Simulation summary

PET-MAD-S 1.6 (machine-learned potential) predicts that In2Ga3As3N2 in #5 has a V/N of 19.3 Å³ per atom.
HSE06 hybrid DFT predicts that the (100) surface of tetragonal magnesium dihydride (11.2 Å slab) has a calculated electronic band gap of 4.34 eV.
GGA-PBE predicts that the (100) surface of titanium tantalum oxide TiTaO4 in #119 (5.9 Å slab) has a mean nearest-neighbour distance of 1.918 Å, a distance between the top and bottom atomic planes of the slab of 5.022 Å and a shortest interatomic distance d_min of 1.817 Å.
r2SCAN+rVV10 predicts that the (010) surface of TiGeO4 in #65 (6.4 Å slab) has an electron affinity (EA) of 6.06 eV.
WC predicts that the (11-20) surface of CsKBr2 in R-3m (5.0 Å film) has an electron affinity (EA) of 1.53 eV.
r2SCAN0 predicts that K4MgNi3F12 in Im-3m (remark: not the ground state) has a largest local magnetic moment (spin contribution) of 1.840 Bohr magnetons.
PBE+D3(BJ) gives a Cl_Se center (site 3 of 5) in Nb2W2S3Se5 in #156 (20% Cl doping) a DOS within ~0.4 eV of E_F of 0.224 states/eV per atom.
GGA-PBE predicts that the (11-20) surface of SnSi3C4 in #160 (8.1 Å slab) has an electron affinity (EA) of 4.87 eV.
GGA-PBEsol predicts that the (001) surface of cubic CoSe2 in Pa-3 (8.8 Å film) has a work function φ of 4.72 eV.
PET-OMat-S (machine-learned potential) predicts that the indium gallium phosphide In4GaP5 in #160 has an isotropic shear modulus μ (Hill approximation) of 32.99 GPa, an E_Hill of 83.69 GPa, a c11 of 108.8 GPa, a c12 of 38.66 GPa, a c13 of 30.86 GPa and a c33 of 123.8 GPa.
MS2 gives Ga3Al3P5As in #1 a calculated largest energy gap near the Fermi level of 1.878 eV and a calculated highest occupied to lowest unoccupied eigenvalue gap of 1.878 eV.
GGA-PBE gives the (10-10) surface of palladium ditelluride (PdTe2) in #164 (17.6 Å slab) a DOS within ~0.2 eV of E_F of 0.441 states/eV per atom.